Computed values

## silicon nitride wet-etch step in which aqueous HF with H3PO4 breaks the Si-N bond of the model cluster Si(NH2)3-N(SiH3)2, associative mechanism, 3 additional explicit waters, preformed etchant complex at 1 mol/L
r2SCAN-D4/SMD//B3LYP-D4 results
remark: this method missed its lab check; in ωB97M-V/SMD it lies below a neighboring minimum, so is no barrier from that side
Gibbs energy of the sixth transition state relative to the separated reactants (H transfer, 25 °C): -78.3 kJ/mol